Calculations on yttrium scandium tantalum oxide (YScTa2O8) [Cm, #8] with SevenNet-0 (machine-learned potential) yield a softest optical mode frequency at q = 0 (negative if unstable) of 70.67 1/cm. Calculations on gallium oxide (Ga2O3) [R3m, #160] with PBEsol yield a softest optical mode frequency at q = 0 (negative if unstable) of 124.5 1/cm. With PBE, we obtain for B2NP [P-4m2, #115] a softest optical mode frequency at q = 0 (negative if unstable) of 412.4 1/cm. Calculations on NbTi2C2Si [P-6m2, #187] with PET-OMat-S (machine-learned potential) yield a softest optical mode frequency at q = 0 (negative if unstable) of 82.71 1/cm. Calculations on rubidium nickel telluride (Rb2NiTe2) [Immm, #71] (+2% axial strain in the [010] direction) with MACE-MPA-0 (machine-learned potential) yield a softest optical mode frequency at q = 0 (negative if unstable) of 42.50 1/cm. Calculations on K2CuSbCl6 [Fm-3m, #225] with SevenNet-l3i5 (machine-learned potential) yield a softest optical mode frequency at q = 0 (negative if unstable) of -54.01 1/cm. With PET-MAD-S 1.6 (machine-learned potential), we obtain for Si2CN [R-3m] a softest optical mode frequency at q = 0 (negative if unstable) of 117.0 1/cm. With PET-OMAD-S (machine-learned potential), we obtain for Nb5CN4 [R-3m, #166] a softest optical mode frequency at q = 0 (negative if unstable) of 92.24 1/cm. With PET-OMat-S (machine-learned potential), we obtain for tantalum molybdenum oxide (Ta3MoO6) [R3, #146] a softest optical mode frequency at q = 0 (negative if unstable) of 123.1 1/cm. With PET-OMat-S (machine-learned potential), we obtain for Co2GeSi [P4/mmm] (on the lattice of Ru2GeSi) a softest optical mode frequency at q = 0 (negative if unstable) of 72.27 1/cm. Calculations on InGaSeTe [R3m, #160] ((0001) plane strained biaxially by +0.5%) with PBE+D3(BJ) yield a softest optical mode frequency at q = 0 (negative if unstable) of 43.36 1/cm. Calculations on MgSb2O5 [Cmcm] with MACE-MPA-0 (machine-learned potential) yield a softest optical mode frequency at q = 0 (negative if unstable) of -204.8 1/cm. Calculations on t-HfO2 with PET-OMAD-S (machine-learned potential) yield a softest optical mode frequency at q = 0 (negative if unstable) of 87.43 1/cm. Calculations on IrCo3GeSi3 [R3, #146] (at 2.5 gigapascals) with PBEsol yield a softest optical mode frequency at q = 0 (negative if unstable) of 143.7 1/cm. With SevenNet-l3i5 (machine-learned potential), we obtain for ZrMoCo6 [Pmm2] a softest optical mode frequency at q = 0 (negative if unstable) of 60.52 1/cm. Calculations on Hf2Au [I4/mmm] (+0.75% biaxial strain in the (001) plane) with PBEsol yield a softest optical mode frequency at q = 0 (negative if unstable) of 81.52 1/cm. With MACE-MPA-0 (machine-learned potential), we obtain for MgSiAs2 [R-3m, #166] ((0001) plane strained biaxially by +3%) a softest optical mode frequency at q = 0 (negative if unstable) of 112.7 1/cm. Calculations on lithium tantalum niobium oxide (Li3TaNb2O9) [Cmmm, #65] with SevenNet-0 (machine-learned potential) yield a softest optical mode frequency at q = 0 (negative if unstable) of -249.2 1/cm. Calculations on a two-dimensional crystal of vanadium sulfide (VS2) (in-plane ε_xx = ε_yy = +1%) with r2SCAN yield a softest optical mode frequency at q = 0 (negative if unstable) of 201.4 1/cm. With PET-OMat-S (machine-learned potential), we obtain for Pd3PtNiSi5 [P4mm] a softest optical mode frequency at q = 0 (negative if unstable) of 23.63 1/cm. Calculations on Ga2InB3N6 [P3m1] with PET-OMat-S (machine-learned potential) yield a softest optical mode frequency at q = 0 (negative if unstable) of 66.06 1/cm. With PBE+D3(BJ), we obtain for Al2SeS [P-6m2] (-1.2% biaxial strain in the (0001) plane) a softest optical mode frequency at q = 0 (negative if unstable) of 24.09 1/cm and a ⟨ε_∞⟩ of 6.518. Calculations on zirconium molybdenum nitride (ZrMoN2) [R-3m, #166] with PET-MAD-S 1.6 (machine-learned potential) yield a softest optical mode frequency at q = 0 (negative if unstable) of -128.1 1/cm. Calculations on GaAl5N3P3 [P3m1, #156] with PBEsol yield a softest optical mode frequency at q = 0 (negative if unstable) of 59.30 1/cm.